CaTi4O9 (No. 85) | DFT-HSE06 | calculated minimum direct band gap: 4.37 eV | calculated Eg^SOC: 4.35 eV
KTlSe3 (No. 36) | DFT-HSE06 | calculated bandgap: 0.99 eV
MoNi3Pt3 (No. 176) | DFT-r2SCAN | free-carrier plasma frequency: 2.60 eV | root-mean-square Fermi velocity: 2.27 ×10⁵ m/s | product of electrical resistivity ρ and carrier mean free path λ: 18.3 ×10⁻¹⁶ Ω m² | ħω_p,min: 2.53 eV | maximum plasma frequency: 2.75 eV | resistivity scaling figure of merit ρλ for the best axis: 17.0 ×10⁻¹⁶ Ω m²
BaFeAgP (No. 129) | DFT-r2SCAN | first-neighbor distance r(Fe–P): 2.32 Å | Ag–Ag nearest-neighbor distance: 2.77 Å | first-neighbor distance r(Ba–P): 3.27 Å
AgAu2Zn5 (I4/mmm) | DFT-r2SCAN | Ag 4d PDOS at EF (states/eV/Ag atom): 0.040 | Au 5d PDOS at EF (states/eV/Au atom): 0.046 | Zn 3d PDOS at EF (states/eV/Zn atom): 0.005
NaRu(PO4)2 (R-3) | DFT-r2SCAN | E_f: -1.92 eV per atom
Pd8AsTe2 (No. 12) | DFT-r2SCAN | As-site Vzz: 4.71 ×10²¹ V/m² | (Vxx − Vyy)/Vzz at the As site: 0.79 | magnitude of the As quadrupole coupling constant: 35.4 MHz | highest NQR transition frequency for As: 19.4 MHz | Te-site Vzz: -5.95 ×10²¹ V/m² | (Vxx − Vyy)/Vzz at the Te site: 0.84
FrMn2F6 (No. 227) | DFT-r2SCAN | mean Mn spin magnetic moment including the spin polarization it induces: 4.49 μ_B
Sc2Ni9In (No. 166) | DFT-r2SCAN | net spin moment: 0.17 Bohr magnetons per atom
SrPtF6 (No. 148) | DFT-r2SCAN | electron DOS mass mde: 10 m₀ | conduction-band effective DOS at 300 K: 8e+20 cm^-3 | energy of the next conduction band above the lowest one: 0.00 eV | valence-band hole effective mass: 9.3 m₀ | effective hole mass for density of states calculations: 19 m₀ | effective valence band density of states (300 K): 2.1e+21 cm^-3
Ca3Mg2Ag3 (P63/mcm) | DFT-r2SCAN | imaginary part of the interband dielectric function at 0.5 eV: 95 | imaginary part of the interband dielectric function at 0.75 eV: 59 | imaginary part of the interband dielectric function at 1 eV: 34 | imaginary part of the interband dielectric function at 1.25 eV: 21 | imaginary part of the interband dielectric function at 1.5 eV: 13 | imaginary part of the interband dielectric function at 2 eV: 9.1
ScIr2Ga (No. 123) | DFT-r2SCAN | real part of the dielectric function at 633 nm: 10 | imaginary part of the relative permittivity at 633 nm: 23
Na2LaTcN4 (No. 31) | DFT-r2SCAN | first-neighbor distance r(Tc–N): 1.78 Å | first-neighbor distance r(La–N): 2.30 Å | first-neighbor distance r(Na–N): 2.30 Å
Ba2Pd2Pt (No. 71) | DFT-r2SCAN | mean Bader charge on barium atoms: 1.21 e | mean Bader charge on palladium atoms: -0.69 e | mean Bader charge on platinum atoms: -1.03 e
Y3TiFe8 (No. 160) | DFT-r2SCAN | G-modulus: 56.8 GPa | Young's modulus (Y): 146 GPa | Poisson ratio: 0.28 | calculated density: 6.66 g/cm^3 | incompressibility K: 112 GPa | Ranganathan–Ostoja-Starzewski anisotropy index: 0.10
Cs2EuMgSb2 (No. 115) | DFT-HSE06 | calculated minimum direct band gap: 1.56 eV
Cs2ZrSe3 (No. 63) | r2SCAN+rVV10 | G-modulus: 9.6 GPa | Young's modulus (Y): 25.4 GPa | Poisson ratio: 0.32 | calculated density: 4.47 g/cm^3 | incompressibility K: 22.6 GPa | Ranganathan–Ostoja-Starzewski anisotropy index: 1.5
Ca2TaWN5 (No. 36) | DFT-r2SCAN | Ta-site Vzz: 22.9 ×10²¹ V/m² | (Vxx − Vyy)/Vzz at the Ta site: 0.04 | magnitude of the Ta quadrupole coupling constant: 1755 MHz | highest NQR transition frequency for Ta: 376 MHz | W-site Vzz: 20.6 ×10²¹ V/m² | (Vxx − Vyy)/Vzz at the W site: 0.07
CaZrNi2As2 (No. 194) | DFT-r2SCAN | magnitude of the Zr quadrupole coupling constant: 2.80 MHz | highest NQR transition frequency for Zr: 0.841 MHz | Ni-site Vzz: 2.75 ×10²¹ V/m² | (Vxx − Vyy)/Vzz at the Ni site: 0.00 | magnitude of the Ni quadrupole coupling constant: 10.8 MHz | highest NQR transition frequency for Ni: 5.40 MHz
GdRh2B2C (I4/mmm) | DFT-r2SCAN | ⟨V_Bader⟩(Gd): 15.7 Å³ | ⟨V_Bader⟩(Rh): 16.3 Å³ | ⟨V_Bader⟩(B): 5.5 Å³ | ⟨V_Bader⟩(C): 14.9 Å³
Sc4NiAl12 (No. 229) | DFT-r2SCAN | mean Bader charge on scandium atoms: 1.33 e | mean Bader charge on nickel atoms: -3.37 e | mean Bader charge on aluminum atoms: -0.16 e
BiRuF6 (No. 148) | DFT-r2SCAN | net spin moment: 0.00 Bohr magnetons per atom
C13H12N2O4 (No. 4) | r2SCAN+rVV10 | volume per atom: 9.1 Å³/atom
Sb3AsS6 (Pmc21) | r2SCAN+rVV10 shifted to the HSE06 gap | real part of the refractive index for E ∥ a at 589 nm: 4.58 | refractive index n along [010] at λ = 589 nm: 4.02 | refractive index along the c axis at 589 nm: 3.34
Ho2Rh3Sn5 (No. 36) | DFT-r2SCAN | bulk modulus K: 112 GPa
Sr2In7Ge (No. 115) | DFT-r2SCAN | n(In 5s) per atom summed over filled states: 1.1 | In 5s-band center vs. EF (occupied states): -5.93 eV | n(In 5p) per atom summed over filled states: 2.3 | In 5p-band center vs. EF (occupied states): -3.12 eV | n(Ge 4s) per atom summed over filled states: 1.6 | Ge 4s-band center vs. EF (occupied states): -7.95 eV
Mg2ZrAg (No. 123) | DFT-r2SCAN | mean Zr spin magnetic moment including the spin polarization it induces: 0.70 μ_B
Ag8AuZn2 (No. 12) | DFT-r2SCAN | perceptual lightness L*: 96 | CIELAB a* (+ red, − green): -6 | CIELAB b*: 17 | CIELAB chroma C*: 18
AgPdO2 (No. 10) | DFT-r2SCAN | effective hole mass parallel to b: 0.88 m₀ | mh* (9° from a*): 1.4 m₀ | valence-band hole effective mass at an angle of 9° to c: 2.7 m₀
BiMnFeCmO6 (No. 4) | r2SCAN+U | Bi-site Vzz: -13.7 ×10²¹ V/m² | (Vxx − Vyy)/Vzz at the Bi site: 0.72 | magnitude of the Bi quadrupole coupling constant: 140 MHz | highest NQR transition frequency for Bi: 22.3 MHz | Mn-site Vzz: 0.81 ×10²¹ V/m² | (Vxx − Vyy)/Vzz at the Mn site: 0.48
NaEuW2O8 (No. 82) | DFT-r2SCAN | energy above the convex hull: 0.0 meV per atom | cohesive energy: 6.09 eV per atom | calculated density: 7.15 g/cm^3 | formation energy E_f calculated with spin–orbit coupling (SOC): -2.594 eV per atom
CaLaF5 (No. 15) | DFT-HSE06 | calculated minimum direct band gap: 9.03 eV | calculated Eg^SOC: 8.99 eV